transition-state theory with Eckart tunneling on ωB97M-V//ωB97X-D3(BJ) gives the gas-phase protolysis Pt(CH3)2Cp(OH) + H2O → Pt(CH3)Cp(OH)2 + CH4 (remark: this method missed its lab check on rates; part of the path wasn't followed, so the barrier may be higher) a base-10 logarithm of the limiting high-pressure rate constant k_∞ in cm³ molecule⁻¹ s⁻¹ at 100 °C of -38.5, a base-10 logarithm of the limiting high-pressure rate constant k_∞ in cm³ molecule⁻¹ s⁻¹ at 200 °C of -33.3, a base-10 logarithm of the limiting high-pressure rate constant k_∞ in cm³ molecule⁻¹ s⁻¹ at 300 °C of -29.9 and a base-10 logarithm of the limiting high-pressure rate constant k_∞ in cm³ molecule⁻¹ s⁻¹ at 400 °C of -27.5.
transition-state theory with Eckart tunneling on ωB97M-V//ωB97X-D3(BJ) gives the gas-phase reaction between SiCl(CH3)3 and atomic Br yielding SiCl(CH2)(CH3)2 and HBr by abstraction (remark: a lower saddle may exist) a base-10 logarithm of the limiting high-pressure rate constant k_∞ in cm³ molecule⁻¹ s⁻¹ at 100 °C of -20.1, a base-10 logarithm of the limiting high-pressure rate constant k_∞ in cm³ molecule⁻¹ s⁻¹ at 200 °C of -18.2, a base-10 logarithm of the limiting high-pressure rate constant k_∞ in cm³ molecule⁻¹ s⁻¹ at 300 °C of -17.0 and a base-10 logarithm of the limiting high-pressure rate constant k_∞ in cm³ molecule⁻¹ s⁻¹ at 400 °C of -16.1.